DFT results

formula  symmetry  system  functional  remark  result
CsCl-type LaZn  Pm-3m  r2SCAN structure  HSE06 + Boltzmann transport with a constant relaxation time  the same calculation in r2SCAN missed its lab check on Hall coefficients for a constant mean free path; the lattice has imaginary phonons at 295 K in one or more functionals  ordinary Hall coefficient R0 in the weak-field limit at 295 K (negative for electron-like carriers) -2.52 ×10⁻¹⁰ m³/C
NbPd₂  Immm  r2SCAN structure, axes a < b < c  r2SCAN + SOC + Boltzmann transport with a constant mean free path  the same calculation in r2SCAN missed its lab check; the mean Hall coefficient's sign depends on the scattering that is assumed; so anisotropic that a polycrystal's value can lie far from the mean  low-field Hall coefficient R0 for H ∥ a at T = 295 K -0.359 ×10⁻¹⁰ m³/C; ordinary Hall effect (OHE) coefficient in a weak b-axis magnetic field at 295 K (negative for electrons) -1.11 ×10⁻¹⁰ m³/C; low-field ordinary Hall coefficient RH at 295 K for B ∥ c 0.847 ×10⁻¹⁰ m³/C; direction-averaged ordinary low-field Hall coefficient RH at 295 K (negative for electrons) -0.206 ×10⁻¹⁰ m³/C
ZrNiSb  Pnma  r2SCAN structure, axes b < a < c  LAK + Boltzmann transport with a constant mean free path  the same calculation in r2SCAN missed its lab check  low-field Hall coefficient R0 for H ∥ a at T = 295 K 5.75 ×10⁻¹⁰ m³/C; ordinary Hall effect (OHE) coefficient in a weak b-axis magnetic field at 295 K (negative for electrons) 3.84 ×10⁻¹⁰ m³/C; low-field ordinary Hall coefficient RH at 295 K for B ∥ c 1.67 ×10⁻¹⁰ m³/C; direction-averaged ordinary low-field Hall coefficient RH at 295 K (negative for electrons) 3.75 ×10⁻¹⁰ m³/C
fcc K  -  -  PBEsol + Boltzmann transport with electron-phonon scattering  the same calculation in r2SCAN missed its lab check on Hall coefficients for a constant mean free path  ordinary Hall coefficient R0 in the weak-field limit at 295 K (negative for electron-like carriers) -4.44 ×10⁻¹⁰ m³/C; phonon-limited Hall mobility μH at 295 K 86 cm²/Vs
SrIn₃  P6₃/mmc  r2SCAN structure  r2SCAN + Boltzmann transport with a constant relaxation time  this method missed its lab check on Hall coefficients for a constant mean free path  low-field Hall coefficient R0 for H ∥ a at T = 295 K 0.453 ×10⁻¹⁰ m³/C; low-field ordinary Hall coefficient RH at 295 K for B ∥ c 6.17 ×10⁻¹⁰ m³/C; direction-averaged ordinary low-field Hall coefficient RH at 295 K (negative for electrons) 2.36 ×10⁻¹⁰ m³/C
HfCuGa  P6₃/mmc  r2SCAN structure  HSE06 + Boltzmann transport with a constant relaxation time  the same calculation in r2SCAN missed its lab check on Hall coefficients for a constant mean free path; the lattice has imaginary phonons at 295 K in one or more functionals  low-field Hall coefficient R0 for H ∥ a at T = 295 K -0.164 ×10⁻¹⁰ m³/C; low-field ordinary Hall coefficient RH at 295 K for B ∥ c 5.17 ×10⁻¹⁰ m³/C; direction-averaged ordinary low-field Hall coefficient RH at 295 K (negative for electrons) 1.61 ×10⁻¹⁰ m³/C
Ti₃AlN  Pm3̄m  r2SCAN structure  HSE06 + Boltzmann transport with a constant relaxation time  the same calculation in r2SCAN missed its lab check on Hall coefficients for a constant mean free path; the lattice has imaginary phonons at 295 K in one or more functionals  ordinary Hall coefficient R0 in the weak-field limit at 295 K (negative for electron-like carriers) 3.22 ×10⁻¹⁰ m³/C
Hf₂PdSb₃  P4̄m2  r2SCAN structure  r2SCAN + Boltzmann transport with a constant relaxation time  this method missed its lab check on Hall coefficients for a constant mean free path; so anisotropic that a polycrystal's value can lie far from the mean  low-field Hall coefficient R0 for H ∥ a at T = 295 K 5.96 ×10⁻¹⁰ m³/C; low-field ordinary Hall coefficient RH at 295 K for B ∥ c -1.05 ×10⁻¹⁰ m³/C; direction-averaged ordinary low-field Hall coefficient RH at 295 K (negative for electrons) 3.63 ×10⁻¹⁰ m³/C